{"compound": "Cl-capped (001) face of silicon with 2×1 periodicity", "system": "band of the Ge-Cl stretch of Cl bonded to Ge (one mode per cell) at the reacting site before the step H(g) + Cl* → HCl(g) (at a surface Ge atom next to Si), cell area 2.4 nm²", "method": "rev-vdW-DF2", "mean bond distance of the stretching bonds [Å]": 2.183}
{"compound": "SiO2(101) (α-cristobalite, 4.9 single silanols/nm²)", "system": "band of the C-H stretch of CH bonded to two C and Hf (5 modes per cell) at the reacting site after the step O-Hf(C5H5)(NMe2)2* → O-HfH(C5H5)(NMe2)* + MeN=CH2 (earlier: HfCp(NMe2)3 binds at O-H and loses NMe2 as HNMe2), cell area 1.6 nm²", "method": "r²SCAN+rVV10", "remark": "the product may have lower forms", "mean bond distance of the stretching bonds [Å]": 1.081, "longitudinal Cartesian force constant between the bonded atoms [eV/Å²]": 33.8}
{"compound": "NH2/NH-terminated β-Si3N4(0001) (6.0 NH2 nm⁻², 6.0 NH nm⁻²)", "system": "band of the N-H stretch of weakly hydrogen-bonded NH bonded to two Si (3 modes per cell) at the reacting site before the step N-H* + Hf(OMe)4 → N-Hf(OMe)3* + MeOH, cell area 1.5 nm²", "method": "DFT-PBEsol", "mean bond distance of the stretching bonds [Å]": 1.040}
{"compound": "hydroxylated monoclinic HfO2(-111), with 2.3 terminal OH and 2.3 bridging OH per nm²", "system": "band of the Hf-Cl stretch of Cl bonded to Hf (mixed with the skeletal bend at Hf bonded to seven O; 2 modes per cell) at the reacting site after the step O-HfCl3* + H2O → O-HfCl2(OH)* + HCl (earlier: HfCl4 binds at O-H and loses Cl as HCl), 1.3 nm² cell", "method": "rev-vdW-DF2", "remark": "the product may have lower forms", "mean bond distance of the stretching bonds [Å]": 2.358}
{"compound": "otherwise H-covered 4H-SiC(11-20)", "system": "band of the Si-H stretch of SiH bonded to three C (the higher in wavenumber of 2 such; 2 modes per cell) at the reacting site after the step SiH4(g) → SiH3* + H* (at two bonded surface atoms (bare Si and bare C)), 1.1 nm² cell", "method": "r²SCAN+rVV10", "remark": "the product may have lower forms", "mean bond distance of the stretching bonds [Å]": 1.481, "longitudinal Cartesian force constant between the bonded atoms [eV/Å²]": 16.2}
{"compound": "GaN(0001), with OH on three in four of the top Ga atoms and H2O on the rest", "system": "band of the Ga-O stretch of OH bonded to Ga (mixed with the torsion of OH bonded to Ga; motion of the slab's own bonds; 10 modes per cell), 1.0 nm² cell", "method": "DFT-PBEsol", "remark": "the slab has an unscreened polarization field", "mean bond distance of the stretching bonds [Å]": 1.857}
{"compound": "Si0.5Ge0.5(100), with OH on each dimer's Si and H on its Ge, on alternate sides of the row", "system": "band of the Si-O stretch of OH bonded to Si (mixed with the motion of the slab's own bonds; bend of OH bonded to Si; the higher in wavenumber of 2 such; one mode per cell), cell area 1.2 nm²", "method": "r²SCAN+rVV10", "remark": "one random arrangement of the alloy", "mean bond distance of the stretching bonds [Å]": 1.659, "longitudinal Cartesian force constant between the bonded atoms [eV/Å²]": 24.5, "fraction of the band's vibrational character from the assigned motion [%]": 36}
{"compound": "(110)-oriented germanium with hydrogen surface termination outside the reaction site", "system": "band of the antisymmetric P-H stretch of PH2 bonded to Ge (one mode per cell) at the reacting site after the step PH3(g) → PH2* + H* (at two bonded surface atoms (bare Ge and bare Ge)), cell area 1.4 nm²", "method": "rev-vdW-DF2", "remark": "the product may have lower forms", "mean bond distance of the stretching bonds [Å]": 1.431}
{"compound": "AlN(10-10), with one NH2 on each top Al and one H on each top N", "system": "band of the symmetric N-H stretch of NH2 bonded to Al and Hf (one mode per cell) at the reacting site after the step N-H* + HfCl4 → N-HfCl3* + HCl, 0.9 nm² cell", "method": "DFT-PBEsol", "remark": "the product may have lower forms", "mean bond distance of the stretching bonds [Å]": 1.031}
{"compound": "pristine Ru(0001)", "system": "band of the antisymmetric Ru-N stretch of NH bonded to N and two Ru (mixed with the skeletal bend at NH bonded to N and two Ru; one mode per cell) at the reacting site after the step N2H4 → NHNH2* + H* (N2H4 dissociates at a bond to H), cell area 1.0 nm²", "method": "rev-vdW-DF2", "remark": "the product may have lower forms", "mean bond distance of the stretching bonds [Å]": 2.117}
{"compound": "hydroxylated α-Al2O3(0001), with 15.3 bridging OH per nm²", "system": "band of the O-H stretch of hydrogen-bonded OH bonded to two Al and Hf (2 modes per cell) at the reacting site before the step O-HfCl3* + H2O → O-HfCl2(OH)* + HCl (earlier: HfCl4 binds at O-H and loses Cl as HCl), 1.4 nm² cell", "method": "DFT-PBEsol", "mean bond distance of the stretching bonds [Å]": 1.003}
{"compound": "fluorinated wurtzite ZnO(10-10), with 11.9 F per nm²", "system": "band of the antisymmetric Zn-F stretch of F bonded to three Zn (mixed with the skeletal bend at Zn bonded to four F and O; skeletal bend at Zn bonded to two F and two O; 12 modes per cell), 1.3 nm² cell", "method": "r²SCAN+rVV10", "mean bond distance of the stretching bonds [Å]": 2.014, "longitudinal Cartesian force constant between the bonded atoms [eV/Å²]": 4.1}